{"formula": "Cu2KNbS4", "sg": "Ama2", "xc": "a photovoltaic cell's simulation (drift-diffusion, with HSE06's gap and AMSET on r2SCAN's bands)", "PCE under a 520 nm laser [%]": 0.00}
{"formula": "C3Cr2V2", "sg": "Cmcm", "xc": "r2SCAN meta-GGA", "calculated VBM–CBM gap [eV]": 0.00}
{"formula": "Cr8O21", "sg": "P-1", "xc": "r2SCAN+U", "mean atomic volume [Å³/atom]": 14.0}
{"formula": "rock-salt AsSc(100)", "xc": "r2SCAN+rVV10", "E_vac − EF [eV]": 4.39}
{"formula": "La3Mn4Sn4", "sg": "Immm", "case": "(121) surface", "xc": "r2SCAN meta-GGA", "specific surface energy [J/m2]": 0.91}
{"formula": "ClF3Si", "sg": "Cmc21", "xc": "r2SCAN+rVV10", "volumetric mass density [g/cm³]": 2.34, "formation energy ΔEcp relative to the most competing phases [meV per atom]": 8, "atomization energy per atom [eV atom⁻¹]": 4.64}
{"formula": "BiTeSe4", "sg": "P2/m", "case": "(10-2) surface", "xc": "r2SCAN+rVV10", "remark": "perhaps lowered by a distortion", "specific surface energy [J/m2]": 0.25}
{"formula": "Ni2Y4Zn3(100)", "sg": "P2/m", "case": "no spin", "xc": "r2SCAN meta-GGA", "specific surface energy [J/m2]": 1.14}
{"formula": "Np2O2S", "sg": "P-3m1", "xc": "r2SCAN meta-GGA", "calculated minimum vertical gap between the valence and conduction bands [eV]": 0.99}
{"formula": "Ga2Ru", "sg": "P4/mmm", "xc": "r2SCAN meta-GGA", "volumetric mass density [g/cm³]": 7.97, "formation energy ΔEcp relative to the most competing phases [meV per atom]": 88, "atomization energy per atom [eV atom⁻¹]": 4.33, "density of states at the Fermi level [per eV per atom]": 0.35}
{"formula": "NTaTi", "sg": "P3m1", "xc": "PBEsol+DMFT at 600 K", "percentage of magnetic-ion-derived states at the poorer edge of the DMFT gap Eg, reported as 0 if Eg is zero or set by a wide band [%]": 0.00}
{"formula": "C3K4N6Sr", "sg": "Im-3m", "xc": "r2SCAN+rVV10", "net magnetic moment μ [μB per atom]": 0.00}